- TiVO<sub>4</sub> (space group C2/m): CHGNet 0.3.0 (machine-learned potential) lowest optical phonon frequency at Γ (imaginary shown as negative) 85.15 cm-1
- BaPbTiSe<sub>4</sub> (space group P2<sub>1</sub>/m): SevenNet-0 (machine-learned potential) lowest optical phonon frequency at Γ (imaginary shown as negative) -32.31 cm-1
- CsCuBr<sub>2</sub> (space group P4/nmm): r2SCAN meta-GGA lowest optical phonon frequency at Γ (imaginary shown as negative) -46.80 cm-1
- Mo7Ni3 (space group C2/m): GGA-PBEsol lowest optical phonon frequency at Γ (imaginary shown as negative) 84.41 cm-1
- Mo3Rh2Ni (space group P-6m2): HSE06 hybrid DFT lowest optical phonon frequency at Γ (imaginary shown as negative) 69.52 cm-1
- Sc4MnRu (space group Pmmn): PET-OMat-S (machine-learned potential) lowest optical phonon frequency at Γ (imaginary shown as negative) 48.22 cm-1
- Pb<sub>2</sub>HgSnSe<sub>2</sub>S<sub>2</sub> (space group Pm): PET-MAD-S 1.6 (machine-learned potential) lowest optical phonon frequency at Γ (imaginary shown as negative) -64.31 cm-1
- Ti<sub>7</sub>Mo (space group P4/mmm): SevenNet-0 (machine-learned potential) (remark: doubtful: it relaxed to a cell whose proportions differ from the given one's by over 8%) lowest optical phonon frequency at Γ (imaginary shown as negative) 56.22 cm-1
- Pb2ZnSn3S6 (space group C2/m): PET-MAD-S 1.6 (machine-learned potential) lowest optical phonon frequency at Γ (imaginary shown as negative) -115.8 cm-1
- V<sub>5</sub>MoC<sub>4</sub> (space group P4/m): HSE06 hybrid DFT lowest optical phonon frequency at Γ (imaginary shown as negative) 159.1 cm-1
- Lu<sub>3</sub>NiGa<sub>2</sub>Zn<sub>3</sub> (space group P-62m): PET-OMat-S (machine-learned potential) lowest optical phonon frequency at Γ (imaginary shown as negative) 83.56 cm-1
- Cu<sub>5</sub>PO<sub>4</sub>Te (space group P4/nmm): GGA-PBEsol lowest optical phonon frequency at Γ (imaginary shown as negative) -54.57 cm-1
- LiHfRhPb (space group F-43m): rVV10 lowest optical phonon frequency at Γ (imaginary shown as negative) 122.8 cm-1
- Sr4Au4AsPBi2 (space group P3m1): PET-MAD-S 1.6 (machine-learned potential) lowest optical phonon frequency at Γ (imaginary shown as negative) 27.83 cm-1
- C8H4N2Se2 (space group P21/c), at 0.5 GPa: r2SCAN+D3(BJ) lowest optical phonon frequency at Γ (imaginary shown as negative) 34.99 cm-1
- GdY<sub>3</sub>Ti<sub>4</sub>O<sub>12</sub> (space group Pm): SevenNet-0 (machine-learned potential) (remark: not the ground state) lowest optical phonon frequency at Γ (imaginary shown as negative) 71.53 cm-1
- AgIrCu<sub>2</sub>Al<sub>2</sub> (space group Fmm2): PET-OMat-S (machine-learned potential) lowest optical phonon frequency at Γ (imaginary shown as negative) -80.38 cm-1
- C12H32N2Se9 (space group C2): r2SCAN+D3(BJ) lowest optical phonon frequency at Γ (imaginary shown as negative) 20.17 cm-1, mean clamped-ion dielectric constant 3.275, directionally averaged long-wavelength refractive index 1.810
- AsInS<sub>2</sub> (space group R3m): DFT-LDA (remark: doubtful: it relaxed to a cell whose proportions differ from the given one's by over 8%) lowest optical phonon frequency at Γ (imaginary shown as negative) 63.48 cm-1
- TiPd<sub>2</sub>Ag<sub>4</sub> (space group C2/m): EAM (force field) (remark: doubtful: it relaxed to a cell whose proportions differ from the given one's by over 8%) lowest optical phonon frequency at Γ (imaginary shown as negative) 83.90 cm-1
- B<sub>4</sub>NP<sub>2</sub>As (space group Pmm2): GFN1-xTB (tight binding) (remark: doubtful: it relaxed to a cell whose proportions differ from the given one's by over 8%) lowest optical phonon frequency at Γ (imaginary shown as negative) -349.7 cm-1
- SrAl<sub>6</sub>Zn<sub>4</sub> (space group P-6m2): MACE-MPA-0 (machine-learned potential) lowest optical phonon frequency at Γ (imaginary shown as negative) 64.65 cm-1
- orthorhombic Ti2CoRuGe2 (space group Pmc21): PET-OMat-S (machine-learned potential) lowest optical phonon frequency at Γ (imaginary shown as negative) 69.13 cm-1
- VMnCoPt (space group Pmmm): DFT-LDA lowest optical phonon frequency at Γ (imaginary shown as negative) 133.7 cm-1
- Ta<sub>2</sub>Ru<sub>2</sub>Al (space group P4/mbm): MACE-MPA-0 (machine-learned potential) lowest optical phonon frequency at Γ (imaginary shown as negative) -43.66 cm-1
- Ta<sub>2</sub>CuCS<sub>2</sub> (space group P3m1): HSE06 hybrid DFT lowest optical phonon frequency at Γ (imaginary shown as negative) 80.63 cm-1
- Y<sub>3</sub>ScIn<sub>4</sub> (space group Im-3m): PET-OMAD-S (machine-learned potential) lowest optical phonon frequency at Γ (imaginary shown as negative) 36.00 cm-1
- SrAu<sub>2</sub>GeS<sub>4</sub> (space group I222): SevenNet-l3i5 (machine-learned potential) (remark: doubtful: it relaxed to a cell whose proportions differ from the given one's by over 8%) lowest optical phonon frequency at Γ (imaginary shown as negative) 22.15 cm-1
- NiOBr (space group Pmmn): rVV10 lowest optical phonon frequency at Γ (imaginary shown as negative) 60.34 cm-1
- Nb<sub>2</sub>SSi (space group P6<sub>3</sub>/mmc): GGA-PBEsol lowest optical phonon frequency at Γ (imaginary shown as negative) 90.77 cm-1
- C<sub>5</sub>H<sub>5</sub>N<sub>3</sub>O (space group P-1), pressurized to 6 GPa: rVV10 lowest optical phonon frequency at Γ (imaginary shown as negative) 69.58 cm-1
- Mn<sub>4</sub>C<sub>2</sub>PSe (space group P-6m2): GGA-PBEsol lowest optical phonon frequency at Γ (imaginary shown as negative) 92.51 cm-1